Formula & Theory & Re-Br distance (centre to ligand) [Å] & Intrinsic atomic orbital charge on the central Re [e] & Bader charge on the central Re [e] \\
\hline
gaseous ReBr3 & PBE0-D3(BJ) & 2.383 & 0.94 & 1.25 \\